yttrium gold sulfide (YAuS2) (P2/m); PBEsol; energy of formation: -1.26 eV/atom
ordered In0.4Al0.6As (I-4m2); TPSS (remark: doubtful: it includes the strain energy of another functional's geometry); energy of formation: -0.36 eV/atom
silver titanium tin carbide (AgTi4SnC2) (P-6m2); HSE06 (remark: doubtful: it includes the strain energy of another functional's geometry); energy of formation: -0.69 eV/atom
ordered Hg0.5Zn0.5SnSe2 (C2/m); LDA; energy of formation: -0.31 eV/atom
Zr2GeAsTe2 (P-4m2); LDA; energy of formation: -0.93 eV/atom
B2AlP2As (I-4m2); PBEsol; energy of formation: -0.17 eV/atom
La-Pd-Ir-In compound La2PdIrIn4 (Amm2); r²SCAN; energy of formation: -0.73 eV/atom
Ba-Cu-In compound BaCu2In (R-3m); HSE06; energy of formation: -0.22 eV/atom